First-principles data

wurtzite AlN with Mg on 16.7% of the cation sites and Ti on 16.7% of the cation sites, stress-free, one quasi-random Al32Mg8Ti8N48 cell by HSE06 => longitudinal sound speed along c at open circuit 9.39 km/s
an adlayer of CH on Al/Sc-terminated Al3Sc(111), 1.16 nm² cell by rev-vdW-DF2 (remark: not checked against measurements) => mean formation energy per adsorbate (0.9 per nm², against CH4(g) and H2(g)) 1.33 eV, mean formation energy per adsorbate (3.4 per nm², against CH4(g) and H2(g)) 1.14 eV
amorphous InGaZnO4, Zn atom (bonded to 4 O; 2.73 Å from the defect) at interstitial H (charge -1; as H on metal; nearest metals Zn at 1.7 Å, Ga at 1.7 Å, Zn at 2.7 Å, Ga at 3.2 Å and Ga at 3.2 Å) by r2SCAN (remark: not checked against measurements; a learned potential made the glass; usually not the lowest form at this charge; without the cell's charged background, about 0.2 eV higher per unit of positive charge; with the core hole its sign may differ) => initial-state Zn 1s binding-energy shift (relative to its element's mean in the defect-free film) 0.07 eV, initial-state Zn 1s binding-energy shift (relative to the same atom without the defect) -0.30 eV
Al on Hf's site in a stack of monoclinic HfO$_2$(001) between Ti$_3$AlC(001) electrodes, 7-fold O-coordinated site in m-HfO$_2$, 8.5 Å from the electrode's outermost plane at interface 2, 7.5×10¹³ cm⁻² by HSE06 (remark: one site in one model; run without spin) => charge state at the electrode's Fermi level -1 e, number of Bader electrons that the electrode gains from the defect -0.13, length of the Al atom's shortest bond, to O 1.86 Å, Bader charge of the Al atom 2.59 e
gaseous CMe, name: methylcarbon by r²SCAN-D4//ωB97X-D3(BJ) (remark: not checked against measurements) => vertical ionization energy 8.91 eV, adiabatic ionization energy 8.64 eV, vertical electron affinity 0.37 eV, anion vertical detachment energy 0.85 eV
the aqueous cleavage of the Si-H bond of Si(SiH3)(SnH3)(OH)-H (a cluster model of SiGeSn) by HF2⁻, 3 further explicit waters, etchant at 1 mol/L, direct path with no adduct by ωB97M-V/SMD//B3LYP-D4 (remark: this method missed its lab check) => electronic energy of the reactant complex relative to the separated reactants -39.6 kJ/mol, electronic energy of the transition state relative to the separated reactants (Si-F forms, Si-H breaks and 3 H transfers) 71.3 kJ/mol, electronic energy of the product complex relative to the separated reactants -97.8 kJ/mol
wurtzite AlN alloyed with Mg at 2.08% of the metal sites and O at 2.08% of the non-metal sites, 0 GPa, Al$_{47}$MgN$_{47}$O quasirandom supercell, single configuration by LDA (remark: the same calculation in r2SCAN+rVV10 missed its lab check) => optical permittivity perpendicular to c 4.42, optical permittivity along c 4.64
scission of CH$_3$I* into CH$_3$* and I* on the (011) face of IrSi terminated by Si (axes b < a < c) by harmonic transition-state theory on rev-vdW-DF2 (remark: this method missed its lab check on barriers) => log10 of the forward rate constant in s⁻¹ (200 °C) 6.9, log10 of the forward rate constant in s⁻¹ (300 °C) 7.8, log10 of the forward rate constant in s⁻¹ (400 °C) 8.5, log10 of the backward rate constant in s⁻¹ (300 °C, per site at unit coverages) -6.6, log10 of the reaction probability per collision from the gas (300 °C) -2.1
amorphous SiO$_2$ with 4.1×10¹⁴ OH/cm², reaction MoOF4 → MoOF3* + F* (opening one of the surface's Si-O bonds), lateral cell area: 1.45 nm² by ωB97M-V//r²SCAN+rVV10 (remark: not checked against measurements; one patch of a glass that a learned potential made; the slab has a lower form) => reaction energy (from the separated reactants to the adsorbed products) -1.45 eV
bare Mo(110), reaction PhCOOH → C7H5O2* + H* (by O-H scission; PhCOOH = benzoic acid), 1.12 nm² cell by optB88-vdW//r²SCAN+rVV10 (remark: r2SCAN+rVV10 missed its lab check on barriers) => activation barrier (from the adsorbed state) 0.64 eV, transition-state energy (relative to the separated reactants) -2.89 eV
elementary step AlH(CH$_3$)Cl* + * → AlH(CH$_3$)* + Cl* on Al$_3$Ti(110) with Al termination by rev-vdW-DF2 (remark: this method puts whole depositions too far uphill) => reaction energy (each species adsorbed separately) 0.22 eV
surface reaction NH$_2$(ads) + O(ads) → NH(ads) + OH(ads) on γ-TiAl(110), Al-terminated by harmonic transition-state theory on r²SCAN+rVV10//rev-vdW-DF2 (remark: the same calculation in rev-vdW-DF2 missed its lab check on barriers; the saddle has no imaginary mode on a rigid slab; a lower minimum lies just before the saddle; the slab's lower magnetic state isn't used) => log10 of the forward rate constant in s⁻¹ (200 °C, per site at unit coverages) 2.1, log10 of the forward rate constant in s⁻¹ (300 °C, per site at unit coverages) 3.9, log10 of the forward rate constant in s⁻¹ (400 °C, per site at unit coverages) 5.2